Simulation summary

tetragonal Mg₂AuSn (P4/mmm)
functional: DFT-HSE06
frequency of the lowest Γ-point optical mode (negative values denote imaginary frequencies): 56.71 cm-1

tetragonal BeNa₂SiSe₄ (I4̄)
functional: DFT-PBEsol
mean electronic dielectric constant ε∞: 5.460
directionally averaged long-wavelength refractive index: 2.337
optical anisotropy Δn (ne − no): -0.026

orthorhombic Ta₂Nb₂CN₃ (Amm2)
functional: DFT-r2SCAN
electron-phonon coupling parameter: 0.304
electron mean free path λ (300 K): 6.457 nm

monoclinic LiO₈ (Cm), pressure: 1.5 GPa
functional: DFT-r2SCAN
frequency of the lowest Γ-point optical mode (negative values denote imaginary frequencies): -54.57 cm-1

monoclinic IrSbP (P2₁/c), -1.5% (001) biaxial strain
functional: DFT-PBEsol
energy difference ΔE with respect to the unstrained lattice: 10.08 meV atom⁻¹
mean biaxial stress (tension positive): -5.978 GPa

orthorhombic MnPt₅ (Cmmm), -1% (010) biaxial strain
functional: HISS
magnetization M: 1.07 μB per atom

tetragonal CsRbCaCl₂Br₂ (I4mm)
functional: PET-MAD-S 1.6 (machine-learned potential)
Debye temperature from elastic constants: 165.5 K

V7Rh (Im-3m)
functional: DFT-HSE06
remark: doubtful: it includes the strain energy of another functional's geometry
enthalpy of formation: -0.23 eV/atom